yttrium cobalt manganese fluoride YCoMnF$_{7}$ in P2$_{1}$2$_{1}$2$_{1}$
functional: r2SCAN+U
calculated density: 4.48 g/cm^3
formation energy with respect to competing phases: 40 meV atom⁻¹

iron titanium tin oxide FeTiSnO$_{6}$ in P2$_{1}$/c
functional: r2SCAN+U+rVV10
calculated density: 5.10 g/cm^3
formation energy with respect to competing phases: 81 meV atom⁻¹

SiAs$_{2}$S$_{5}$ in P2$_{1}$/c
functional: r2SCAN+rVV10
calculated density: 2.92 g/cm^3
E$_{coh}$ per atom: 3.66 eV per atom

Ni7Fe22O40 in C2
functional: r2SCAN+U
calculated density: 5.19 g/cm^3
formation energy with respect to competing phases: 16 meV atom⁻¹